Computed values

PBEsol gives Cd2Ge2As3P (C2) a formation enthalpy of -0.07 eV atom⁻¹.
HSE06 gives a neutral vacant Cd site (site 4 of 4) in Cd4Hg2Se5Te (Cm) (36-atom cell, from the pure elements) (remark: doubtful: it includes the strain energy of another functional's geometry) a defect formation energy of 3.83 eV.
PET-MAD-S 1.6+D3(BJ) (machine-learned potential) predicts that the (110) surface of RbK2H2F (I4/mmm) (5.6 Å film) has a surface energy per unit area of 0.24 J m-2.
DSH gives a Be substitutional in diamond (carbon) (1 in 54) (remark: doubtful: the moment doesn't fit the electron count, so bands are partly filled on this k-mesh) a calculated largest gap near EF of 3.552 eV, a calculated occupied-unoccupied gap of 0.000 eV, a total magnetic moment per cell of 1.748 μB and a largest atomic spin magnetic moment of 0.286 μB. In experiments on undoped C (diamond, Fd-3m), the band gap is 5.5 eV (298 K).
r2SCAN predicts that the (110) surface of iron metagermanate clinopyroxene (13.0 Å film) has a net spin moment of 0.80 μB per atom.
HSE06 gives a substitutional N impurity at the S site (site 2 of 3) in ordered Mg0.4Cd0.6S0.6Se0.4 (Imm2) (1 in 9) a calculated largest gap near EF of 2.330 eV and a calculated occupied-unoccupied gap of 0.000 eV.
SOGGA predicts that the (010) surface of cesium sodium fluoride CsNa2F3 (Immm) (11.4 Å film) has an IP of 5.90 eV.
optPBE-vdW predicts that a substitutional vanadium impurity at the Ta site (next to 8 Mo and 6 Ta) in Ta-Mo compound Ta3Mo5 (I4mm) (1 in 12) has a density of states within about 0.4 eV of the Fermi energy of 0.552 states/eV per atom.